Ti10PdPt [C2/m] | HSE06 | density of states within about 0.4 eV of the Fermi level: 0.775 states/eV per atom | shear modulus (Hill average): 53.10 GPa | Young's modulus (Hill average): 141.7 GPa | Poisson's ratio (Hill average): 0.334 | longitudinal speed of sound in a polycrystal: 5.689 km/s | transverse speed of sound in a polycrystal: 2.838 km/s
NiPS [Pca21] | HSE06 | density of states within about 0.4 eV of the Fermi level: 0.457 states/eV per atom
La8Ge5Bi [I-4], Ga substituting for Ge (site 1 of 2), 1 in 10 | r2SCAN | density of states within about 0.4 eV of the Fermi level: 0.581 states/eV per atom
Ag25Ge2 [Immm, No. 71], two solute atoms near each other | HSE06 (remark: doubtful) | density of states within about 0.4 eV of the Fermi level: 0.196 states/eV per atom
Ru3Co7Cu4 [P3m1, No. 156], palladium at the copper position (Pd_Cu) (next to 3 Co, 6 Cu and 3 Ru), Pd doping level: 25% | OFR2 | density of states within about 0.4 eV of the Fermi level: 0.930 states/eV per atom | spin polarisation near the Fermi level: -32.54 % | net spin moment of the cell: 11.48 μB | largest spin moment on one atom: 1.786 μB
Sc2TiRh5B2 [P4/mbm, No. 127], phosphorus at the boron position (P_B), 1 out of 8 | vdW-DF | density of states within about 0.4 eV of the Fermi level: 0.346 states/eV per atom
CaIrZn2 [Cmcm, No. 63] | LDA | density of states within about 0.4 eV of the Fermi level: 0.397 states/eV per atom
TiVNi2Si2Ge2 [Fmmm] | AM05 | density of states within about 0.4 eV of the Fermi level: 0.635 states/eV per atom
La4Zn3Ga [R-3m, No. 166] | PBEsol | density of states within about 0.4 eV of the Fermi level: 0.909 states/eV per atom | shear modulus (Hill average): 27.30 GPa | Young's modulus (Hill average): 70.06 GPa | elastic constant C11: 98.60 GPa | elastic constant C12: 35.38 GPa | elastic constant C13: 27.72 GPa
Cr3PdN [R-3m, No. 166], tin at the palladium position (Sn_Pd), 1 out of 7 | PBEsol (remark: not the ground state; doubtful) | density of states within about 0.4 eV of the Fermi level: 1.165 states/eV per atom
TiIr2 [C2/m, No. 12], platinum at the iridium position (Pt_Ir) (next to 7 Ir and 5 Ti), 1 out of 24 | PBEsol | density of states within about 0.4 eV of the Fermi level: 0.606 states/eV per atom
TaRh2Ni [P4/mmm, No. 123] | vdW-DF-C09 | density of states within about 0.4 eV of the Fermi level: 0.675 states/eV per atom